First-principles data

DFT-PBEsol run on cubic aluminum monophosphide, (111)-plane biaxial strain: +1.5% (remark: without LO-TO splitting) finished: maximum zone-center phonon frequency (no LO-TO splitting) = 427 cm^-1; vs expt.: unstrained AlP (zincblende, F-43m): zone-centre TO phonon 54.5 meV, or 440 cm⁻¹
HSE12s run on hexagonal titanium monoarsenide [P-6m2], (0001)-plane biaxial strain: -1% (remark: without LO-TO splitting) finished: maximum zone-center phonon frequency (no LO-TO splitting) = 262 cm^-1
rVV10 run on rhombohedral Ge4SF6 [R3] (remark: without LO-TO splitting) finished: maximum zone-center phonon frequency (no LO-TO splitting) = 440 cm^-1
PET-OMAD-S (machine-learned potential) run on rhombohedral ZnHg3S3Se [R3m] (remark: without LO-TO splitting) finished: maximum zone-center phonon frequency (no LO-TO splitting) = 307 cm^-1
MACE-MPA-0+D3(BJ) (machine-learned potential) run on Sb4Se4TeS [P2/m], -1% biaxial strain in the (001) plane (remark: without LO-TO splitting) finished: maximum zone-center phonon frequency (no LO-TO splitting) = 211 cm^-1
DFT-PBEsol run on BaCd2PtSi [I4mm] (remark: without LO-TO splitting) finished: maximum zone-center phonon frequency (no LO-TO splitting) = 330 cm^-1
DFT-HSE06 run on orthorhombic La2NiGe3 [Pmm2] (remark: without LO-TO splitting) finished: maximum zone-center phonon frequency (no LO-TO splitting) = 278 cm^-1
PET-OMat-S (machine-learned potential) run on tetragonal PdAuIn2 [P4/mmm] (remark: without LO-TO splitting) finished: maximum zone-center phonon frequency (no LO-TO splitting) = 142 cm^-1
DFT-HSE06 run on tetragonal SrCo2B2N [I4/mmm], under 5 GPa (remark: without LO-TO splitting) finished: maximum zone-center phonon frequency (no LO-TO splitting) = 1142 cm^-1
DFT-r2SCAN run on monoclinic Lu3AlC2F4 [Cm] (remark: without LO-TO splitting) finished: maximum zone-center phonon frequency (no LO-TO splitting) = 672 cm^-1
DFT-PBEsol run on monoclinic Hg3SbI3 [Pm] (remark: without LO-TO splitting) finished: maximum zone-center phonon frequency (no LO-TO splitting) = 177 cm^-1
DFT-PBEsol run on VReP2 [P-3m1] (remark: without LO-TO splitting) finished: maximum zone-center phonon frequency (no LO-TO splitting) = 454 cm^-1